According to DFT (PBEsol), HfZrCoNi3Si4 [P2] has a formation energy of -0.86 eV/atom.
At the r2SCAN meta-GGA level, the (010) face of Ga3AlN4 [Cm] (6.4 Å film) shows an ionization energy of 6.15 eV.
According to DFT (PBE), a (001) film of Sr2FeO4 (about 12 Å thick (on the ordered crystal's own axes), with Cd for the outermost Sr) has a density of states within about 0.2 eV of the Fermi level of 0.263 states/eV per atom, a spin polarisation near the Fermi level of -49.00 % and a largest spin moment on one atom of 2.726 μB.
According to RPBE+D3, a sheet of In2SeS [R3m] (2 layers) (remark: doubtful) has an electron affinity of 4.30 eV.
At the PBE+D3(BJ) level, a sheet of Tl2O [R-3m] (1 layer) shows a mean electron effective mass of 0.13 m_e.
According to DFT (PBE), AlB3P4 [P-43m] has a volume of 13.9 Å³/atom.
According to DFT (PBE), In2Ga3P5 [Cm] has a lattice constant a of 13.30 Å, a lattice constant b of 4.012 Å, a lattice constant c of 9.855 Å, a density of 4.299 g/cm³, a mean distance to the nearest neighbour of 2.422 Å and a β of the conventional cell of 119.3 °.
At the DFT (PBE) level, the (001) face of europium sulfide [Fm-3m] (8.6 Å film) shows a largest spin moment on one atom of 6.780 μB.
At the DFT (PBEsol) level, the (11-20) surface of SnSiGe2 [R3m] (8.2 Å film, hydrogen-capped) shows an electron affinity of 3.51 eV.
According to DFT (PBE), NbP2 [C2/m] has a theoretical band gap of 0.00 eV.
According to r2SCAN meta-GGA, a Fe-for-Cd substitution in cadmium chromium selenide [I4_1/amd] (1 in 4) has a net spin moment of the cell of 28 μB and a largest spin moment on one atom of 3.385 μB.
At the rSCAN level, SrCaZr2Nb4O16 [C2] (remark: doubtful: it includes the strain energy of another functional's geometry) shows an energy of mixing from CaZrNb2O8 and SrZrNb2O8 in the C2 structure of 1.657 meV/atom.
At the HSE06@PBE level, NbPO5 [P4/nmm] shows a theoretical widest gap near the Fermi level of 5.308 eV and a theoretical gap between filled and empty levels of 5.308 eV.
At the SevenNet-0 (machine-learned potential) level, Fe3Ni4 [C2/m] shows a bulk modulus of 79 GPa.
In the lab, Fe (bcc, Im-3m) shows a mean surface energy of 2.1 J/m². According to DFT (PBE), the (001) face of iron [Fd-3m] (7.7 Å film) has a surface energy of 2.56 J/m2.
At the BLYP level, the (100) face of LiSc [P4/nmm] (6.4 Å film) (remark: doubtful: it includes the strain energy of another functional's geometry) shows a surface energy of 0.70 J/m2.
Experiment gives CdO (Fm-3m) a mean surface energy of 0.5 J/m² (rough surface enthalpy from heat of dissolution of powder, heat of solution calorimetry). At the rSCAN level, the (110) surface of CdO [F-43m] (10.8 Å film) (remark: doubtful: it includes the strain energy of another functional's geometry) shows a surface energy of 0.91 J/m2.
At the DFT (PBEsol) level, the (100) surface of Hf4PtCd [C2/m] (5.8 Å film) shows a work function of 4.01 eV.
At the r2SCAN meta-GGA level, a Mo-for-Ti substitution in TiTaSi4 [F222] (1 in 6) shows a density of states within about 0.4 eV of the Fermi level of 0.294 states/eV per atom.
At the DFT (PBE) level, the (100) face of Li4AgCl5 [I4/mmm] (5.6 Å film) shows an ionization energy of 4.78 eV.
At the DFT (PBEsol) level, a P-for-As substitution in CuPt-ordered Ga2AsSb [R3m] (1 in 7) shows a substitution energy of 0.00 eV.
At the SevenNet-l3i5 (machine-learned potential) level, RuNiSi4 [P4/mmm] (remark: doubtful: it relaxed to a cell whose proportions differ from the given one's by over 8%) shows a formation energy of -0.39 eV/atom.
According to DFT (PBE), a Pd-for-Ru substitution in RuNiAl4 [R-3m] (1 in 4) has a density of states within about 0.4 eV of the Fermi level of 0.470 states/eV per atom.
According to DFT (PBEsol), the (001) face of Ni2GeSi [P2_1/m] (5.7 Å film) has a theoretical band gap of 0.00 eV.
As measured, SiO2 (phase not stated) has a mean surface energy of 0.287 J/m² (surface free energy in vacuo). According to r2SCAN meta-GGA, the (010) face of silica [Pna2_1] (7.1 Å film) has a surface energy of 2.16 J/m2.
According to DFT (PBE), the (110) face of ScGaAl2N4 [P4mm] (10.7 Å film) has a mean distance to the nearest neighbour of 2.024 Å, a distance between the film's outermost nuclei of 8.845 Å and a shortest distance between two atoms of 1.917 Å.
At the DFT (PBEsol) level, a sheet of W2MoS3Se3 (remark: doubtful) shows an electron affinity of 3.62 eV.
At the SevenNet-l3i5 (machine-learned potential) level, the (110) face of fcc iridium [Fm-3m] (4.1 Å film) shows a surface energy of 2.74 J/m2.
According to r²SCAN+rVV10, the (100) face of W4Mo [C2/m] (6.4 Å film) has a work function of 4.52 eV.
At the DFT (PBE) level, a Cl-for-Te substitution in Pt2SSe2Te [P3m1] (25% Cl) shows a density of states within about 0.4 eV of the Fermi level of 0.302 states/eV per atom.
At the DFT (PBE) level, Hf4Si3GeO16 [P-43m] (remark: doubtful) shows a hole mass (harmonic mean over directions) of 2.198 m_e.
At the DFT (PBEsol) level, Pt3S2Se4 [C2/m] shows a lattice constant a of 6.405 Å, a lattice constant b of 11.08 Å, a lattice constant c of 4.848 Å, a density of 9.315 g/cm³, a mean distance to the nearest neighbour of 2.448 Å and a β of the conventional cell of 90.13 °.